AM05 run on HfN in P-62m, under biaxial strain of +3% in the (0001) plane finished: density of states within about 0.2 eV of the Fermi energy = 0.635 states/eV per atom, strain energy = 33.45 meV atom⁻¹, ⟨σ∥⟩ (tension positive) = 13.74 GPa